DFT results

crystal & symmetry & system & method & result \\
\hline
ordered Zn0.25Cd0.75Te & P-43m & - & DFT (LDA) & polycrystalline shear modulus in the Voigt-Reuss-Hill approximation 17.35 GPa; E_VRH 46.48 GPa; mixing enthalpy with respect to F-43m CdTe and F-43m ZnTe 6.687 meV per atom; ν_H 0.340; speed of sound (longitudinal, polycrystalline) 3.435 km/s; v_t (polycrystal) 1.693 km/s \\
Li2Zn2PAs & R3m & neutral lithium-site vacancy (VLi) (10-fold site), +1.2% biaxial strain in the (0001) plane (cubic {111}), 24-atom supercell & DFT-HSE06 & computed width of the largest electronic gap close to E_F 1.572 eV; computed HOMO-LUMO energy gap ΔE_HL 0.000 eV \\